DFT-HSE06 predicts that scandium replacing silicon neighboring vanadium replacing silicon in 4H-silicon carbide (4H polytype, charge -1, spin 1/2, on the quasi-cubic site of Si and the quasi-cubic site of Si, about C1 symmetry, nucleus: Si with 4 C at 1.83 to 1.91 Å, 3.09 Å from the atom with the most spin) has a net spin on the atom (in its Voronoi cell) of 0.006 electrons, a net s spin on the atom (in its PAW sphere) of 0.004 electrons, a net p spin on the atom (in its PAW sphere) of 0.005 electrons and a net d spin on the atom (in its PAW sphere) of -0.001 electrons.
PBEsol on HSE06 geometries gives substitutional bismuth neighboring substitutional carbon (BiSi–CSi) in diamond cubic silicon in Fd-3m, No. 227 (charge 0, spin 1/2, about C3v symmetry, nucleus: Si with 4 Si at 2.35 to 2.36 Å, 5.6 Å from the atom with the most spin, mean of 3 alike) a net spin on the atom (in its Voronoi cell) of 0.009 electrons.
DFT-HSE06 gives Pt on C's site in C in Fd-3m (charge -1, spin 3/2, about Td symmetry, nucleus: Pt with 4 C at 1.88 Å, part of the defect and with the most spin) a net spin on the atom (in its Voronoi cell) of 0.908 electrons, a net s spin on the atom (in its PAW sphere) of -0.007 electrons, a net p spin on the atom (in its PAW sphere) of 0.144 electrons and a net d spin on the atom (in its PAW sphere) of 0.566 electrons.
r²SCAN on HSE06 geometries predicts that sodium replacing indium (NaIn) in zincblende indium phosphide in F-43m, No. 216 (charge -1, spin 1/2, about C3v symmetry, nucleus: In with 4 P at 2.55 to 2.57 Å, 2.56 Å from the atom with the most spin, mean of 3 alike) has a net spin on the atom (in its Voronoi cell) of -0.005 electrons.
r²SCAN on HSE06 geometries predicts that indium replacing tin neighboring indium replacing tin (InSn–InSn) in rutile tin dioxide (charge -1, spin 1/2, about Cs symmetry, nucleus: Sn with 6 O at 2.04 to 2.07 Å, 4.89 Å from the atom with the most spin, mean of 2 alike) has a net spin on the atom (in its Voronoi cell) of 0.000 electrons.
DFT-HSE06 gives aluminum replacing zirconium neighboring fluorine replacing oxygen (AlZr–FO) in ordered Hf0.5Zr0.5O2 in Pc, No. 7 (polar orthorhombic phase, Hf and Zr in alternate (001) planes, charge +1, spin 1/2, on the O site with 2 Hf and 1 Zr at a mean 2.11 Å, about C1 symmetry, nucleus: F with 2 Hf at 2.11 to 2.26 Å and 1 Al at 2.29 Å, part of the defect, 2.92 Å from the atom with the most spin) (remark: a lower, rearranged state exists) a net spin on the atom (in its Voronoi cell) of -0.002 electrons.
r²SCAN on HSE06 geometries predicts that chlorine replacing oxygen neighboring yttrium replacing zirconium (ClO–YZr) in monoclinic zirconia in P21/c, No. 14 (charge -1, spin 1/2, on the O site with 3 Zr at a mean 2.09 Å, about C1 symmetry, nucleus: Zr with 6 O at 2.09 to 2.29 Å and 1 Cl at 2.46 Å, with the most spin) has a net spin on the atom (in its Voronoi cell) of 0.358 electrons.
PBEsol on HSE06 geometries predicts that Sn on Si's site next to interstitial Li in α-quartz SiO2 in P3221 (charge 0, spin 1/2, about C1 symmetry, nucleus: Sn with 4 O at 1.96 to 2.11 Å, part of the defect and with the most spin) has a net spin on the atom (in its Voronoi cell) of 0.428 electrons.
PBEsol on HSE06 geometries predicts that cobalt replacing magnesium (CoMg) in rocksalt magnesium oxide (charge 0, spin 3/2, about D2h symmetry, nucleus: Co with 6 O at 2.12 to 2.13 Å, part of the defect and with the most spin) (remark: a mean over unlike nuclei or directions; another electronic state than HSE06's) has a net spin on the atom (in its Voronoi cell) of 2.553 electrons.
DD-PBE0 on HSE06 geometries predicts that interstitial tantalum (Ta_i) in alpha-alumina (charge +1, spin 1, about S6 symmetry, nucleus: Al with 6 O at 1.82 to 2.01 Å, 2.87 Å from the atom with the most spin, mean of 6 alike) has a net spin on the atom (in its Voronoi cell) of 0.010 electrons.
DFT-HSE06 predicts that Bi on Ge's site next to a vacancy of Ge in diamond-cubic Ge in Fd-3m (at the measured lattice, charge 0, spin 1/2, about Cs symmetry, nucleus: Ge with 3 Ge at 2.44 to 2.45 Å and 1 Bi at 2.76 Å, 4.58 Å from the atom with the most spin, mean of 2 alike) (remark: probably depends on the cell's size; sensitive to the k-mesh) has a net spin on the atom (in its Voronoi cell) of 0.038 electrons, a net s spin on the atom (in its PAW sphere) of 0.003 electrons and a net p spin on the atom (in its PAW sphere) of 0.021 electrons.
r²SCAN on HSE06 geometries predicts that zirconium replacing lanthanum neighboring interstitial oxygen (Zr_La–O_i) in hexagonal lanthanum oxide in P-3m1, No. 164 (charge 0, spin 1/2, about Cs symmetry, nucleus: La with 8 O at 2.38 to 2.98 Å, 2.98 Å from the atom with the most spin, mean of 2 alike) (remark: this charge is never the stable one) has a net spin on the atom (in its Voronoi cell) of -0.008 electrons.
DFT-HSE06 gives Zr on Hf's site next to Zr on Hf's site in HfO2 in Pca21 (charge -1, spin 1/2, about C1 symmetry, nucleus: Zr with 7 O at 2.08 to 2.27 Å, part of the defect and with the most spin) (remark: the electron may be partly the host's own) a net spin on the atom (in its Voronoi cell) of 0.308 electrons, a net s spin on the atom (in its PAW sphere) of 0.025 electrons, a net p spin on the atom (in its PAW sphere) of 0.002 electrons, a net d spin on the atom (in its PAW sphere) of 0.216 electrons and a net f spin on the atom (in its PAW sphere) of 0.001 electrons.
DD-PBE0 on HSE06 geometries gives cadmium replacing gallium neighboring a phosphorus-site vacancy (CdGa–VP) in zincblende gallium phosphide in F-43m, No. 216 (charge +1, spin 1/2, about Cs symmetry, nucleus: Ga with 4 P at 2.36 to 2.39 Å, 3.7 Å from the atom with the most spin, mean of 2 alike) (remark: this charge is never the stable one) a net spin on the atom (in its Voronoi cell) of 0.007 electrons.
DFT-HSE06 gives aluminum replacing gallium neighboring iron replacing gallium (AlGa–FeGa) in wurtzite gallium nitride (charge 0, spin 5/2, about C1 symmetry, nucleus: Ga with 4 N at 1.94 to 1.95 Å, 3.2 Å from the atom with the most spin, mean of 2 alike) a net spin on the atom (in its Voronoi cell) of 0.009 electrons, a net s spin on the atom (in its PAW sphere) of 0.002 electrons, a net p spin on the atom (in its PAW sphere) of 0.004 electrons and a net d spin on the atom (in its PAW sphere) of 0.004 electrons.
DD-PBE0 on HSE06 geometries gives boron replacing silicon neighboring phosphorus replacing silicon (BSi–PSi) in zircon-type hafnium silicate (charge +1, spin 1/2, about Cs symmetry, nucleus: P with 4 O at 1.54 Å, part of the defect, 5.03 Å from the atom with the most spin) a net spin on the atom (in its Voronoi cell) of 0.000 electrons.